Simulation summary

Task: estimate the DFT-HSE06 result for the point defect Ru_Ti in rutile (titanium dioxide) (charge +3, spin 1/2, about Cs symmetry, nucleus: Ti with 6 O at 1.84 to 2.11 Å, 3.09 Å from the atom with the most spin, mean of 2 alike) (remark: hardly checked against measurements for such a metal).
Answer: smallest-magnitude principal value of the ⁴⁷Ti hyperfine tensor -7.61 MHz, intermediate-magnitude principal value of the ⁴⁷Ti hyperfine tensor -8.52 MHz, largest-magnitude principal value of the ⁴⁷Ti hyperfine tensor -13.2 MHz and core correction A1c to the isotropic ⁴⁷Ti HFCC 0.36 MHz